First-principles data

| formula | space group | method | result | experiment |
|---|---|---|---|---|
| KMnCl3·2H2O | P-1, #2 | r2SCAN+U | E_hull 0.0 meV/atom; crystallographic density Dx 2.23 g/cm^3 | density = 2.2 g/cm³ (293 K, flotation) |
| YbAuAs | P63/mmc | HSE | calculated energy gap including spin-orbit interaction 0.00 eV | - |
| ordered Sr0.5Ca0.5RhSi | P4mm, #99 | r²SCAN | Ca quadrupolar coupling magnitude 0.994 MHz; highest nuclear quadrupole resonance frequency of calcium 0.213 MHz; rhodium electric field gradient (Vzz) -0.47 ×10²¹ V/m²; EFG asymmetry (Rh) 0.38 | - |
| ordered InI0.2Br0.8 | C2/m, #12 | HSE | calculated minimum direct band gap 1.27 eV; calculated energy gap including spin-orbit interaction 1.21 eV; calculated Eg^dir (with SOC) 1.22 eV | - |
| Li2PtIn | F-43m, #216 | r²SCAN | bare plasma frequency ωpl 7.22 eV; Fermi velocity vF (rms) 9.64 ×10⁵ m/s; figure of merit ρ0λ 9.45 ×10⁻¹⁶ Ω m² | - |
| Y3Ag3ZrSe8 | R-3m, #166 | r2SCAN + spin-orbit coupling | valence-band spin splitting Δv 0.00 meV; VB spin-splitting coefficient α 0.00 eV Å; spin-orbit-induced spin splitting in the conduction band 0.00 meV; k-linear conduction-band spin-splitting coefficient 0.00 eV Å | - |
| CaRh2Zn3 | P6/mmm, #191 | r²SCAN | average Bader charge of Ca 1.41 e; average Bader charge of Rh -0.89 e; average Bader charge of Zn 0.12 e | - |
| MgRuSi | Fmmm | r²SCAN | ⟨V_Bader⟩(Mg) 6.9 Å^3; ⟨V_Bader⟩(Ru) 25.9 Å^3; ⟨V_Bader⟩(Si) 17.4 Å^3 | - |
| Sc3Mg2Zn2 | C2/m | r²SCAN | unscreened Drude plasma energy 3.22 eV; minimum unscreened ħω_p over polarizations 2.77 eV; lowest bulk plasmon energy 12.59 eV; plasmonic quality factor −ε1/ε2 at 633 nm 0.14; solar absorptance of an opaque sample 43 %; visible transmittance T_vis at a film thickness of 10 nm 29 % | - |
| C17H15N3O4S | P-1 | r2SCAN+rVV10 shifted to the HSE06 gap | lowest photon energy with direct absorption coefficient α_dir ≥ 1 μm⁻¹ 2.97 eV; calculated blueshift of the absorption onset from the bandgap 0.04 eV; lowest photon energy with direct absorption coefficient α_dir ≥ 10 μm⁻¹ 3.13 eV; direct optical absorption coefficient α at λ = 589 nm 0.00 per μm; theoretical maximum power conversion efficiency of a 0.5 μm thick solar cell from direct absorption 4.8 % | - |
| C10H4F2O2S | Pnma | r2SCAN+rVV10 | electron effective mass m* 3.80 m0 | - |
| Ho2Au2Sn | P42/mnm | r²SCAN | real part of the relative permittivity at 633 nm 0.88; optical dielectric constant (imaginary part, 633 nm) 23 | - |
| AgP10 | P-1, #2 | r2SCAN+rVV10 shifted to the HSE06 gap | static index of refraction (electronic only) 3.03; high-frequency dielectric constant ε∞ 9.21; index of refraction at 589 nm 3.52; zero-frequency electronic birefringence Δn(0) 0.447; refractive-index anisotropy at 589 nm 0.851; lowest photon energy with direct absorption coefficient α_dir ≥ 1 μm⁻¹ 1.89 eV | - |
| CdAlAsSe | R3m, #160 | r2SCAN+rVV10 | shear modulus μ 27.8 GPa; Young's modulus 72.9 GPa; transverse contraction ratio 0.31; crystallographic density Dx 4.85 g/cm^3; bulk modulus B 64.7 GPa; AU 0.76 | - |
| Sr2MnN3 | Cmce | r²SCAN | cell volume per atom 15.5 Å³ per atom | - |
| HfZr2NiCu2In3 | Amm2, #38 | r²SCAN | occupation n_5d per Hf atom 3.0; hafnium 5d band centre (filled states only, Fermi level at zero) -2.00 eV; occupation n_4d per Zr atom 3.1; zirconium 4d band centre (filled states only, Fermi level at zero) -1.82 eV; occupation n_3d per Ni atom 8.9; nickel 3d band centre (filled states only, Fermi level at zero) -2.04 eV | - |
| Ti5Mn4Ir | P4/mmm, #123 | r²SCAN | net spin moment 0.00 μB per atom | - |
| ordered K0.5Li0.5CaCl3 | R3, #146 | r2SCAN+rVV10 | density of states effective mass for electrons 0.47 m0; Nc at 300 K 8.1e+18 per cm³; energy offset of the second conduction band from the first 0.46 eV; effective hole mass 7.3 m0; hole density-of-states effective mass 14 m0; effective density of states at the valence band edge at 300 K 1.3e+21 per cm³ | - |
| cesium pentafluorotellurate(IV) (CsTeF5) | Pnma, #62 | r²SCAN | cell volume per atom 20.0 Å³ per atom | - |
| Sr2BiSbO6 | P21/c, #14 | r²SCAN | shear modulus μ 60.9 GPa; Young's modulus 159 GPa; transverse contraction ratio 0.30; crystallographic density Dx 6.80 g/cm^3; bulk modulus B 135 GPa; AU 0.28 | - |
| Sr2AgAu6Zn | C2/m, #12 | r²SCAN | N_4d(EF) of Sr in states/(eV·Sr atom) 0.42; N_4d(EF) of Ag in states/(eV·Ag atom) 0.060; N_5d(EF) of Au in states/(eV·Au atom) 0.070; N_3d(EF) of Zn in states/(eV·Zn atom) 0.011 | - |
| KNa2YBr6 | R3, #146 | r2SCAN+rVV10 shifted to the HSE06 gap | lowest photon energy with direct absorption coefficient α_dir ≥ 1 μm⁻¹ 5.82 eV; calculated blueshift of the absorption onset from the bandgap 0.03 eV; lowest photon energy with direct absorption coefficient α_dir ≥ 10 μm⁻¹ 5.84 eV; direct optical absorption coefficient α at λ = 589 nm 0.00 per μm; theoretical maximum power conversion efficiency of a 0.5 μm thick solar cell from direct absorption 0.0 % | - |
| ordered Sr0.5Ca0.5Si | Amm2, #38 | r²SCAN | N_4d(EF) of Sr in states/(eV·Sr atom) 0.45; N_3d(EF) of Ca in states/(eV·Ca atom) 0.30; N_3p(EF) of Si in states/(eV·Si atom) 0.16 | - |
| Sr4GaSn | C2/c, #15 | r²SCAN | gallium electric field gradient (Vzz) 9.58 ×10²¹ V/m²; EFG asymmetry (Ga) 0.44; Ga quadrupolar coupling magnitude 39.6 MHz; highest nuclear quadrupole resonance frequency of gallium 20.4 MHz; tin electric field gradient (Vzz) 13.1 ×10²¹ V/m²; EFG asymmetry (Sn) 0.36 | - |